Calculated properties

binary-encounter-Bethe (BEB) theory on G0W0 levels//ωB97X-D3(BJ) run on gaseous ReO3Me, name: methyltrioxorhenium (remark: not checked against measurements) finished: total electron-impact ionization cross section at the peak = 11.8 Å², peak position of the electron-impact ionization cross section = 89 eV
optB88-vdW//rev-vdW-DF2 run on RuF₅ adsorbed on the Ru(0001) surface precovered with 9.8 × 10^14 O atoms/cm², 1.02 nm² cell (remark: the same calculation in rev-vdW-DF2 missed its lab check on clean surfaces; it binds differently on the clean surface) finished: adsorption energy relative to that on the clean surface (positive = destabilized) = 2.22 eV
HSE06 run on orthorhombic Rh₃Li in Imm2 (remark: not checked against measurements) finished: ρλ along the a axis at constant λ = 4.65 ×10⁻¹⁶ Ω m², product of bulk resistivity and electron mean free path for current along b, with constant mean free path = 11.7 ×10⁻¹⁶ Ω m², ρ₀λ product along c (constant mean free path approximation) = 6.59 ×10⁻¹⁶ Ω m², (ρ₀λ)_avg, average over transport directions, constant mean free path = 6.63 ×10⁻¹⁶ Ω m²
r2SCAN on HSE06 geometries run on monoclinic ZrO2 in P21/c, Y on Zr's site next to interstitial H, charge +1, spin 1/2, about C1 symmetry, nucleus: O with 3 Zr at 2.14 to 2.17 Å and 1 O at 2.31 Å, 2.31 Å from the atom with the most spin (remark: a lower, rearranged state exists; in a test radical the isotropic part was over 25% off the all-electron value) finished: isotropic ¹⁷O HFCC = -74.4 MHz, electron–nuclear dipolar coupling constant T for ¹⁷O (A∥ = A_iso + 2T) = -65.8 MHz
TASK on r2SCAN geometries run on F-43m GaSb containing 5.5×10²⁰ cm⁻³ of C_Sb defects (3.12% of Sb sites), periodic array of neutral dopants, at the undoped r2SCAN+rVV10 lattice, no spin-orbit coupling (remark: not checked against measurements; the conduction band edge is ill-defined) finished: doping-induced shift of the lowest level of the split conduction band edge = -0.415 eV, spectral weight of the lowest level of the split conduction band edge = 57 %, shift of the second-lowest split CBM level upon doping = 0.212 eV, unfolded spectral weight of the second-lowest component of the split conduction band minimum = 36 %
r2SCAN+rVV10 run on a shorted capacitor of polar (Pca21) Hf0.5Zr0.5O2 (111) between Pt(111) electrodes, 6 cation planes thick, ordered alloy, fcc Pt strained to fit the film, abrupt single-domain model, polarization counted from cubic fluorite, with Y in place of all the outermost cations and 1/2 O removed for each outermost cation at its top interface, polarized toward the top interface, at the interface that the polarization points toward (remark: not checked against measurements; an electrode reconstructed; the film reconstructed here) finished: density of atomic contacts across the interface between film-side O and electrode-side Pt = 4.4 per nm², minimum distance between O in the film and Pt in the electrode = 2.07 Å, mean interfacial bond length between film O and electrode Pt = 2.08 Å, density of atomic contacts across the interface between film-side Y and electrode-side Pt = 33.1 per nm², minimum distance between Y in the film and Pt in the electrode = 2.92 Å, mean interfacial bond length between film Y and electrode Pt = 3.42 Å
r2SCAN+rVV10 on rescaled rev-vdW-DF2 geometries run on Zr in place of one Rh atom 2.2 Å below the stepped Rh(211) surface (remark: the same calculation in rev-vdW-DF2 missed its lab check on pure metals; the slab may have a lower magnetic state) finished: substitutional formation energy E_form (Zr supplied by solid zirconium, Rh removed to solid rhodium) = -2.66 eV, energy of the impurity at this site relative to the same kind of site 4.5 Å deep (negative means more stable here) = -0.62 eV
PBEsol ΔSCF on HSE06 geometries run on HfO₂/SiO₂ on Si₀.₇₅Ge₀.₂₅(001) pseudomorphically strained to Si, Si atom (bonded to 1 H at 1.48 Å, 2 Si at 2.34 to 2.36 Å and 1 Ge at 2.39 Å; bonded to the added H; 1.5 Å into the Si0.75Ge0.25 from the Si0.75Ge0.25/SiO2 interface at the channel's upper face) at a Si vacancy with added 3 H (charge +1; 2.9 Å into the Si0.75Ge0.25 from the Si0.75Ge0.25/SiO2 interface at the channel's upper face) in a stack (remark: atoms' shifts narrowly missed their lab check; one small model of the interface; the alloy is an ordered stand-in; the frozen core made Si's shifts 12% too large in test molecules) finished: XPS binding-energy shift of Si 2p from the same atom's defect-free value = -0.08 eV, Si 2p binding-energy shift excluding final-state screening, vs. the same atom with no defect = -0.18 eV, final-state (screening) contribution to the Si 2p binding energy shift relative to the same atom in the defect-free structure = 0.10 eV
PBEsol run on a 4-atom Mn cluster on bare InP(110), lowest form found, unreacted with the surface (remark: the same calculation in r2SCAN+rVV10 missed its lab check; an atom lies within the surface; rests on an intact structure that is metastable against reacting with the surface; its magnetic state differs between methods) finished: per-atom atomization energy of the supported cluster, to free atoms and the bare surface = 3.63 eV
r2SCAN run on a-GaZnO (Ga:Zn = 1:1), O atom (bonded to 2 Ga and 1 Zn; 3.17 Å from the defect) at an O vacancy holding one H (charge -1; as H on metal; the missing O was bonded to 2 Ga and 1 Zn; nearest metals Ga at 1.7 Å, Ga at 2.0 Å, Zn at 2.2 Å, Ga at 3.6 Å and Ga at 3.6 Å) (remark: not checked against measurements; a learned potential made the glass; metals trap two of the electrons; without the cell's charged background, about 0.2 eV higher per unit of positive charge; with the core hole its sign may differ) finished: initial-state ΔBE(O 1s) vs. the O mean in the defect-free film = -0.45 eV, initial-state oxygen 1s core-electron binding energy minus that of the same atom without the defect = -0.31 eV
r2SCAN+rVV10 run on 5-atom Zn cluster on single-layer hexagonal BN, unreacted with the surface (remark: this method missed its lab check; a larger cell may hold a lower, longer shape) finished: heaped or upright minus flat-lying energy difference = -0.46 eV
r2SCAN+rVV10 run on HNMe2 adsorbed on hydroxylated α-Al2O3(1-102), with 4.1 terminal OH and 4.1 bridging OH per nm², coverage 0.82 per nm², intact finished: surface deformation energy = 0.65 eV, energy cost of distorting the adsorbate from its free geometry to its adsorbed geometry = 0.12 eV, interaction energy of the deformed adsorbate and surface = -2.41 eV, Ec^nl contribution to E_ads = -0.35 eV
HISS run on Cl_O in amorphous In-Ga-Zn-O (In:Ga:Zn = 2:1:1), at an O site originally bonded to Ga at 1.83 Å, Ga at 1.84 Å, Zn at 2.03 Å (remark: a learned potential made the glass; not checked against measurements; one site in one model; one of its charges may have a lower form) finished: Ec − ε(1−/1+) = -0.67 eV
RPBE run on a single Mn adatom on Al(110) (remark: the same calculation in r2SCAN+rVV10 missed its lab check on barriers; the adatom is metastable, as it's lower once it enters or rearranges the surface) finished: hopping barrier along the easiest diffusion direction = 0.557 eV, Ea for hopping along the second-fastest diffusion direction = 1.235 eV, surface exchange barrier = 0.380 eV
PBE0-D3(BJ)//ωB97X-D3(BJ) run on the reactant complex of the gas-phase protolysis Nb(NH2)2Cl3 + NH3 → Nb(NH2)3Cl2 + HCl, singlet (remark: not checked against measurements) finished: 298 K enthalpy referenced to the isolated reactants = -91.7 kJ/mol
RPBE//r2SCAN+rVV10 run on amorphous SiO₂ with 1.4 free OH groups per square nanometre, reaction Si(OiPr)4* + 4 H* (on O) → Si vacancy holding 4 H + Si(OiPr)4(g) at a top Si atom (originally bonded to 4 O), 1.45 nm² cell (remark: not checked against measurements; a state may be metastable; another Si also takes a fifth neighbour, which the equation doesn't show; one patch of a glass that a learned potential made; the site is in a strained three-membered ring; the surface is metastable, as it has a lower form) finished: desorption energy (E_des) of the etch product = -0.44 eV